{"compound": "zircon-type ZrSiO4", "system": "missing Zr atom, net spin 0 μB at charge 0 and 1 μB at charge -1, in a metastable form at charge -1", "method": "DD-r2SCAN", "remark": "one charge is never the lowest (negative U)", "mass-weighted displacement ΔQ between charge states 0 and -1 [amu^½ Å]": 4.80, "largest shift in atomic position between the relaxed 0 and -1 charge states [Å]": 0.58}
{"compound": "N diffusion along the Σ19 (116)[1-10] symmetric tilt grain boundary in bcc Mo", "method": "DFT (PBEsol)", "remark": "the same calculation in r2SCAN missed its lab check", "barrier to interstitial diffusion of N along [1-10] [eV]": 0.83, "barrier to interstitial diffusion of N along [33-1] [eV]": 2.65}
{"compound": "zinc-blende GaAs", "space_group": "F-43m", "system": "Au on Ga's site, charge +1, spin 3/2, about C3v symmetry, nucleus: As with 4 Ga at 2.45 to 2.46 Å, 6.21 Å from the atom with the most spin, mean of 3 alike", "method": "DD-PBE0 on HSE06 geometries", "remark": "the ground state is unsure; the isotropic part lacks core polarization", "⁷⁵As isotropic hyperfine coupling constant a_iso [MHz]": 11.0, "⁷⁵As anisotropic HFCC (A∥ − A_iso)/2 [MHz]": 4.38}
{"compound": "the gas-phase dissociative electron attachment e⁻ + TeH(NHtBu) → Te(NHtBu)⁻ + H", "method": "ωB97M-V//ωB97X-D3(BJ)", "remark": "not checked against measurements", "thermochemical reaction threshold ΔE(0 K) [eV]": 0.96}
{"compound": "bare NiSi(010), in the setting Pnma, whose b is the shortest axis", "system": "surface Ni atom (bonded to 4 Si, and to I and Hf of the adsorbate; 0.3 Å above the adsorbate-free surface's top heavy atom) beside intact adsorbed HfI4, coverage 0.89 per nm²", "method": "r2SCAN ΔSCF on r2SCAN+rVV10 geometries", "remark": "its lab check passed, but had no case like this; the thin slab distorts; the surface is metastable, as it has a lower form; partly dissociated, with a bond stretched by over 18%; at best metastable, as a reacted form is lower", "Ni 2p3/2 core-level shift with respect to the substrate line [eV]": -0.64, "initial-state contribution to the Ni 2p3/2 core-level shift relative to the substrate peak [eV]": -0.61, "Ni 2p3/2 core-level shift from the substrate line (final-state part only) [eV]": -0.03}
{"compound": "an O vacancy with added H and F near the interface of SiO2 on the polar faces of 4H-SiC", "system": "0.9 Å into the amorphous SiO2 from interface 1, the Si face, (0001), of 4H-SiC against SiO2", "method": "HISS", "remark": "one site in one model; shallow levels aren't counted; its depth differs with its charge", "equilibrium defect charge at EF − EV = 0, referenced to the 4H-SiC valence band [e]": 2, "q(EF = EC), 4H-SiC [e]": 0.00}
{"compound": "wurtzite AlN", "space_group": "P63mc", "system": "Ga on Al's site next to Li on Al's site, charge +1, spin 3/2, about Cs symmetry, nucleus: Ga with 4 N at 1.92 to 1.96 Å, part of the defect, 3.8 Å from the atom with the most spin", "method": "DD-PBE0 on HSE06 geometries", "remark": "the isotropic part lacks core polarization", "gallium-69 contact hyperfine constant [MHz]": -32.1, "axial hyperfine coupling constant b of ⁶⁹Ga (with A∥ = a + 2b) [MHz]": 1.55}
{"compound": "reactant complex for gas-phase abstraction from HfCl4 by GeH3 to give HfCl3 and GeH3Cl", "system": "doublet", "method": "PBE0-D3(BJ)//ωB97X-D3(BJ)", "remark": "not checked against measurements; strong spin-orbit coupling is left out", "enthalpy minus the summed enthalpies of the isolated reactants, all at 298 K [kJ/mol]": -24.2}
{"compound": "ordered Mg0.25Zn0.75Se", "space_group": "P-43m", "system": "W in an interstitial position, an ordered alloy", "method": "DFT (r2SCAN)", "net atomic charge of W from Bader analysis, defect charge state +3 [e]": 1.13, "net atomic charge of W from Bader analysis, defect charge state +2 [e]": 0.86, "net atomic charge of W from Bader analysis, defect charge state +1 [e]": 0.62}
{"compound": "C-type yttrium oxide", "system": "Cu substitutional on Y, charge -2, on the Y site with 6 O at 2.25 to 2.33 Å, atom: O with 1 Cu at 1.90 Å and 3 Y at 2.24 to 2.33 Å, 1.9 Å from the defect", "method": "DFT (r2SCAN)", "ground-state Bader charge of O [e]": -1.38, "Δq_Bader(O) relative to the pristine bulk [e]": 0.09}
{"compound": "surface reaction Ta(CH3O)5(NH)* → Ta(CH3O)4(NH)* + CH3O* on the N termination of ε-phase TaN(10-11)", "method": "harmonic transition-state theory on rev-vdW-DF2", "remark": "this method missed its lab check on barriers", "log10 kf(200 °C) in s⁻¹": 11.6, "log10 kf(300 °C) in s⁻¹": 11.8, "log10 kf(400 °C) in s⁻¹": 11.9, "common logarithm of the rate constant of the back reaction in s⁻¹ per site, at 300 °C and unit coverages": -0.6}
{"compound": "Si(111), with one OH on each top Si atom", "system": "etch step (*Si)3Si(OH) + H2O(g) + H2O(g) → (*Si)2Si(OH)2 + *SiH + H2O(g) (H2O breaking the Si-Si back bond, with a second H2O as the proton's relay), 1.15 nm² cell", "method": "HSE06-D3(BJ)//r2SCAN+rVV10", "remark": "not checked against measurements", "coadsorption energy E_coads of both reactant molecules (negative = bound) [eV]": -1.64, "net energy change from isolated reactants to isolated products [eV]": -0.14, "reaction energy E_rxn (separated reactants to separated products, best of the sites sampled) [eV]": -0.33, "reaction energy before product desorption (relative to isolated reactants) [eV]": -0.91}
{"compound": "clean Ni(111) single-crystal surface", "system": "ordered monolayer of the alcohol C10H5F17O (R-OH → RO* + ½ H2, R = 1H,1H,2H,2H-perfluorodecyl), 2.75 molecules per nm², 1 per cell", "method": "optB88-vdW on rev-vdW-DF2 geometries", "remark": "not checked against measurements", "per-molecule reaction energy ΔEr (from the uncoated surface and gaseous reactant, ΔEr < 0 favorable) [eV]": -1.70}
{"compound": "gaseous SF3", "system": "name: sulfur trifluoride", "method": "binary-encounter-Bethe (BEB) theory on G0W0 levels//ωB97X-D3(BJ)", "remark": "not checked against measurements", "kiz (Maxwellian, Te = 2 eV) [m³/s]": 3.3e-17, "kiz (Maxwellian, Te = 3 eV) [m³/s]": 4.2e-16, "kiz (Maxwellian, Te = 5 eV) [m³/s]": 4e-15, "kiz (Maxwellian, Te = 10 eV) [m³/s]": 2.9e-14}
{"compound": "h-boron nitride", "space_group": "P6_3/mmc", "system": "C substitutional on B adjacent to a N antisite on the B site, at the measured lattice, charge 0, spin 1/2, about C1 symmetry, nucleus: B with 3 N at 1.43 to 1.44 Å, 2.42 Å from the atom with the most spin, the lower in isotropic coupling's size of 2 such", "method": "r2SCAN on HSE06 geometries", "remark": "in a test radical the isotropic part was over 25% off the all-electron value", "isotropic ¹¹B hyperfine coupling constant [MHz]": 15.6, "dipolar hyperfine coupling T of ¹¹B (A∥ = a_iso + 2T) [MHz]": 2.33}
{"compound": "the reaction MoCl4* → MoCl3* + Cl* on Si-terminated Mo3Si(110) precovered with 7.4 Cl per nm²", "system": "1.35 nm² cell", "method": "harmonic transition-state theory on optB88-vdW//rev-vdW-DF2", "remark": "the same calculation in rev-vdW-DF2 missed its lab check on clean surfaces' barriers; the layer rearranges into a higher form than its reference, and a lower one may exist; may be too fast, as any rise to the separated fragments isn't counted", "log10 kf(200 °C) in s⁻¹": 9.3, "log10 kf(300 °C) in s⁻¹": 9.9, "log10 kf(400 °C) in s⁻¹": 10.2}
{"compound": "hydroxylated α-Al2O3(0001), with 15.3 bridging OH per nm²", "system": "band of the O-H stretch of hydrogen-bonded OH bonded to two Al (the 4th highest in wavenumber of 4 such; one mode per cell) at the reacting site after the step O-H* + (O)2HfCl2* → (O)3HfCl* + HCl (earlier: HfCl4 binds at O-H and loses Cl as HCl, then the grafted group loses Cl as HCl to another O-H), 1.4 nm² cell", "method": "DFT (PBEsol)", "remark": "not checked against measurements; the product may have lower forms", "IIR per cell (E ⊥ surface) [km/mol]": 0.2}
{"compound": "a-Al2O3/a-In3GaZn2O8 stack", "system": "O vacancy with added H (charge +3; 1.2 Å into the amorphous In3GaZn2O8 from the interface; nearest its centre are H at 0.0 Å, O at 1.0 Å and O at 1.9 Å) in a stack", "method": "PBEsol on HSE06 geometries", "remark": "atoms' shifts narrowly missed their lab check; one small model of the interface; includes a wider rearrangement of the stack; atoms move off their sites; the passivant doesn't stay bonded at the defect", "defect-induced initial-state Al 2p core-level shift for one atom 3.6 Å from the defect center [eV]": 0.29, "defect-induced initial-state Zn 2p core-level shift for one atom 3.7 Å from the defect center [eV]": 0.56, "defect-induced initial-state O 1s binding-energy shift for one atom 3.8 Å from the defect center (lower-valued of 2 site types at that distance) [eV]": 0.31, "defect-induced ΔEB(O 1s) (initial state, one atom 3.8 Å from the defect center, higher of 2 distinct values there) [eV]": 1.08}
{"compound": "ZnO (zinc oxide)", "system": "Al substitutional on Zn adjacent to a Mg substitutional on Zn, charge +1, Cs symmetry, local vibrational mode: the 2nd highest of 9", "method": "DFT (r2SCAN)", "proportion of the vibrational mode's kinetic energy localised on the aluminum of the defect": 0.40, "highest single-atom kinetic energy fraction of the mode among 4 O neighbors at 1.79 Å from the defect Al atom": 0.23, "mode kinetic energy fraction on O at 1.79 Å from the defect Al atom (2nd highest value among 4 such neighbors)": 0.16, "mode kinetic energy fraction on O at 1.79 Å from the defect Al atom (3rd highest value among 4 such neighbors)": 0.11, "weight in the mode's kinetic energy distribution (KED) of a single O at 1.79 Å from the defect Al, 4th highest of 4 such atoms": 0.04, "angle between the c axis and the displacement of the defect Al atom [°]": 70}
{"compound": "bare MgO(100)", "system": "C atom (bonded to 2 H, C and Ga; one of 3 alike) of intact adsorbed GaEt3, coverage 0.71 per nm²", "method": "PBEsol ΔSCF on r2SCAN+rVV10 geometries", "remark": "its lab check passed, but had no case like this", "C 1s core ionization energy (relative to the vacuum level of the surface with no adsorbate, calibrated using one experimental peak) [eV]": 288.11}
{"compound": "O3* → O2* + O* on Rh(211) precovered with 1.7 hfac nm⁻²", "system": "1.78 nm² cell, hfac: hexafluoroacetylacetonate", "method": "harmonic transition-state theory on optB88-vdW//rev-vdW-DF2", "remark": "the same calculation in rev-vdW-DF2 missed its lab check on clean surfaces' barriers; it may split as it lands; the layer has a lower arrangement that the search missed; the search may have missed a lower arrangement of the layer", "log10 kf(200 °C) in s⁻¹": 12.8, "log10 kf(300 °C) in s⁻¹": 12.8, "log10 kf(400 °C) in s⁻¹": 12.8}
{"compound": "gas-phase dissociative electron attachment e⁻ + SbCl2(OSiMe3) → SbCl2⁻ + OSiMe3", "method": "CCSD(T)//ωB97X-D3(BJ)", "remark": "not checked against measurements; a ground state's spin is unsure", "thermochemical reaction threshold ΔE(0 K) [eV]": 2.12}
{"compound": "beta-gallium oxide", "system": "N substitutional on O adjacent to a missing Ga atom, on the Ga site with 4 O neighbours at a mean 1.84 Å and the O site with 3 Ga neighbours at a mean 1.91 Å, net spin 1 μB at charge +3 and 0 μB at charge +2, in a metastable form at charge +2", "method": "hybrid DFT (HSE06)", "remark": "one charge is never the lowest (negative U); the same atoms are lower as another defect; it has rearranged away from the named sites; the host also self-traps holes; such barriers missed their lab check, and real ones can be far lower", "classical barrier to hole trapping by the defect in charge state +2, from configuration-coordinate curves [eV]": 0.00, "non-radiative hole-capture barrier by Marcus theory, starting from charge state +2 [eV]": 0.00}
{"compound": "clean Ta(110) single-crystal surface", "system": "ordered monolayer of the thiol C7H8S (R-SH → RS* + ½ H2, R = benzyl), 4.35 molecules per nm², 2 per cell", "method": "optB88-vdW on rev-vdW-DF2 geometries", "remark": "this kind of calculation missed its lab check; such changes were mostly too negative; noisy by about 0.05 eV; a packing with broken molecules is lower, so the layer may not last", "WF shift vs. uncoated substrate [eV]": -1.86}
{"compound": "GaN (gallium nitride)", "system": "Ge substitutional on Ga adjacent to a missing Ga atom, net spin 1 μB at charge -1 and 0 μB at charge -2", "method": "DD-r2SCAN", "remark": "such values missed their lab check", "emission FWHM at 0 K for electron capture in charge state -1 [eV]": 0.44, "emission FWHM at 0 K for hole capture in charge state -2 [eV]": 0.39}
{"compound": "the aqueous oxidation of the Ge-Si bond of GeH2(SiH3)-SiH3 (a cluster model of SiGe) by H2O2", "system": "6 further explicit waters, etchant at 1 mol/L, multistep oxidation", "method": "PBE0-D3(BJ)/SMD//B3LYP-D4", "remark": "this method missed its lab check", "relative free energy of the product complex (PC) at 25 °C, with the sum of the isolated reactants set to zero [kJ/mol]": -373.6}
{"compound": "SiC", "space_group": "F-43m", "system": "Mg on Si's site at the perfect screw dislocation, Burgers vector 1/2⟨110⟩, line along ⟨110⟩, core structure: glide set, reconstructed with a double period, one defect per 12.3 Å of line", "method": "HSE06 on r2SCAN geometries", "remark": "not checked against measurements", "(-1/-2) transition level above the bulk valence band maximum for the defect in bulk material [eV]": 1.29}
{"compound": "wz-ZnS with a cation-site Ca concentration of 25%", "system": "stress-free, one quasi-random Zn36Ca12S48 cell, uniform polarization reversal through the layered hexagonal structure", "method": "r2SCAN+rVV10", "mean anion–cation relative displacement [Å]": 1.431, "path-averaged effective charge of an anion [e]": -2.00}
{"compound": "the gas-phase ligand exchange SnCl2 + SiH(CH3)3 → SnHCl + SiCl(CH3)3", "method": "r2SCAN-D4//ωB97X-D3(BJ)", "remark": "not checked against measurements", "activation enthalpy ΔH‡ at 298 K for the singlet pathway from isolated reactants [kJ/mol]": 51.2}
{"compound": "ScAl", "space_group": "Pm-3m", "system": "unsupported Ø 1 nm nanowire with [111] axial orientation, made, 24 atoms per repeat, as Al12Sc12", "method": "PBEsol on rescaled r2SCAN geometries", "remark": "not checked against measurements; partly reconstructed from the ideal cut", "E − E_bulk per atom at 0 K [eV atom⁻¹]": 0.741, "energy relative to bulk, normalised to the nominal surface area (T = 0 K) [J/m²]": 1.57}
{"compound": "m-hafnium oxide", "system": "Hg substitutional on Hf, charge -1, spin 1/2, about C1 symmetry, nucleus: O with 3 Hf at 2.13 to 2.20 Å and 1 Hg at 2.36 Å, 2.66 Å from the atom with the most spin", "method": "hybrid DFT (HSE06)", "oxygen-17 hyperfine interaction tensor eigenvalue closest to zero [MHz]": -4.52, "¹⁷O HFC principal value Aii (second largest in magnitude) [MHz]": -4.85, "principal component of A(¹⁷O) with the largest absolute value [MHz]": -49.1, "core-polarization contribution to the ¹⁷O isotropic hyperfine coupling constant [MHz]": 12.5}
{"compound": "CuAl2 (copper dialuminide)", "space_group": "I4/mcm", "system": "freestanding 1.12 nm (101) film, 18 atomic layers, both faces Al-terminated and cut 0.34 Å above the next Cu layer, with 4.3 N atoms/nm² adsorbed in an ordered layer on the top face, 300 K, current along [010]", "method": "RPBE on rescaled r2SCAN geometries", "remark": "not checked against measurements; partly reconstructed from the ideal cut; for the clean film: partly reconstructed from the ideal cut", "G_bal/G_bal,clean along the same crystal direction": 0.762}